DFT results

SnSi2 in Imma, (100) surface, 4.0 Å film, hydrogen-capped by r2SCAN => ionisation energy 4.98 eV
cubic aluminium antimonide(110) surface, 8.8 Å film by SCAN => surface formation energy 0.68 J m-2
triclinic Zn3CdHg2S6 in P1, triclinic by HSE06@PBE => theoretical bandgap 1.93 eV
trigonal Mg2CdZn3S6 in P3m1, trigonal, neutral S vacancy (V_S) (site 2 of 6), 36-atom cell, from the pure elements by PBE+D3 (remark: doubtful: it includes the strain energy of another functional's geometry) => formation energy E_f 4.31 eV
tetragonal ordered Ba0.5Ca0.5ZrO3 in P4/mmm, tetragonal by PBE => volume 14.6 Å^3/atom
MgNiO2 in R-3m by revTPSS => maximum atom-resolved spin moment 1.587 μB
trigonal AuCuSb2(10-10) surface in P-3m1, trigonal, 7.4 Å film by PBE => WF 4.20 eV
orthorhombic CdCoF4(010) surface in Cmmm, orthorhombic, 13.9 Å film by RPBE => surface formation energy 0.40 J m-2
tetragonal ordered Hf0.5Zr0.5O2(110) surface in I41/a, tetragonal, 7.1 Å film by RPBE => electron affinity 2.03 eV
monoclinic Ba4FeNiO8 in Pc, monoclinic, neutral O vacancy (V_O) (site 4 of 8), 28-atom cell by PBE => average outward breathing displacement of the defect's nearest neighbours 0.362 Å, maximum host-atom displacement 0.739 Å
hexagonal Hf2S (dihafnium sulfide) in P63/mmc, hexagonal, (10-10) facet, 11.7 Å film by PBE => surface formation energy 2.03 J m-2
HfZrSi4 in F222 by RPBE => electronic DOS in a window of about ±0.4 eV centered on the Fermi energy 0.328 states/eV per atom
CuFe in R-3m by PBEsol => volume 11.3 Å^3/atom
monoclinic Cd6Te2S3Se in Cm, monoclinic by PET-OMat-S (machine-learned potential) => volume 29.9 Å^3/atom
tetragonal Sc2YN3 in I4/mmm, tetragonal by PBEsol => lattice constant a 3.274 Å, lattice constant c 13.79 Å, calculated density 4.961 g/cm³, ⟨d_NN⟩ 2.215 Å, minimum interatomic distance 2.164 Å
tetragonal RhCoAl2 in P4/mmm, tetragonal by PBEsol => heat of formation -0.85 eV atom⁻¹
rhombohedral AuCrS2 in R-3m, rhombohedral by LDA => maximum atom-resolved spin moment 2.672 μB
rhombohedral YLuZn17 in R3m, rhombohedral by r2SCAN => heat of formation -0.26 eV atom⁻¹
monoclinic PbCdSnTeSe2 in Cm, monoclinic by PET-OMat-S (machine-learned potential) => heat of formation -0.43 eV atom⁻¹
monoclinic Ge3SSeTe in Cm, monoclinic by PBEsol => theoretical width of the largest electronic gap close to E_F 0.315 eV, theoretical E_gap (HOMO-LUMO) 0.315 eV
rhombohedral ordered Ge0.875Si0.125 in R3m, rhombohedral, neutral H in an interstitial position (H_i), 32-atom cell by PBE => theoretical E_gap (HOMO-LUMO) 0.000 eV
L12 AuCu3(111) surface in Pm-3m, cubic, 8.6 Å film by PBEsol => surface formation energy 1.42 J m-2
AgAl in P-6m2, (11-20) surface, 5.8 Å film by PBE => electronic DOS in a window of about ±0.2 eV centered on the Fermi energy 0.317 states/eV per atom
monoclinic TaVO5 in P21/m, monoclinic by r2SCAN => heat of formation -2.75 eV atom⁻¹